Computed values

## LiFeNO4 (space group P212121)
PBE+U results
heat of formation: -1.22 eV atom⁻¹

## 2H-tungsten ditelluride (space group P6_3/mmc, no. 194)
r²SCAN+rVV10 results
mean atomic volume: 25.7 Å3/atom

## Ti2MoN3 (space group P-3m1)
PET-OMAD-S (machine-learned potential) results
mean atomic volume: 9.5 Å3/atom

## monoclinic Pb5S4Se (space group C2/m, no. 12), +3% (001) biaxial strain
r²SCAN results
strain energy: 15.28 meV per atom
mean in-plane normal stress in the tension-positive convention: 2.928 GPa

## LaLuAl2O6 (space group Imm2)
LDA results
m_e*: 0.88 m0

## orthorhombic WSbO5 (space group Pnma, no. 62)
GGA-PBEsol results
heat of formation: -1.63 eV atom⁻¹

## cubic iron (Fe) (space group Im-3m, no. 229), +0.8% (001) biaxial strain
GGA-PBEsol results
net magnetization: 2.05 μ_B/atom
experiment: unstrained Fe (Im-3m): saturation moment per atom 2.22 μB (ground state)

## CdCl2, sheet
PBEsol+D3 results
E_vac − E_CBM: 3.85 eV

## rhombohedral SnSi7C8 (space group R3m, no. 160), uniaxially strained by +2% along [11-20], zero transverse strain
GGA-PBE results
m_e*: 0.42 m0

## rhombohedral LiVSe2 (space group R-3m, no. 166)
PET-OMat-S (machine-learned potential) results
remark: without LO-TO splitting
maximum zone-center phonon frequency (no LO-TO splitting): 253 cm^-1

## WAsBr, ultrathin sheet, +0.5% in-plane biaxial strain
BLYP results
lowest ω_opt(Γ) (< 0 if imaginary): 121.8 cm^-1

## Mg4SSeTe2 (space group Pm)
PET-OMat-S+D3(BJ) (machine-learned potential) results
remark: without LO-TO splitting
maximum zone-center phonon frequency (no LO-TO splitting): 342 cm^-1

## orthorhombic W2MoCrC4 (space group Pmm2, no. 25), Pmm2-type order, 67% pairs of dissimilar atoms
PET-OMat-S (machine-learned potential) results
mean atomic volume: 10.0 Å3/atom

## trigonal Ga3NPAs (space group P3m1, no. 156), +2.4% (11-20) biaxial strain
GGA-PBEsol results
mean atomic volume: 18.4 Å3/atom

## orthorhombic Eu2Pd7P4 (space group Pmn2_1, no. 31)
PBE+U results
net magnetization: 0.00 μ_B/atom

## orthorhombic Sr2HfTiO6 (space group Amm2, no. 38)
r²SCAN results
remark: doubtful
directionally averaged hole effective mass (harmonic mean): 1.366 m0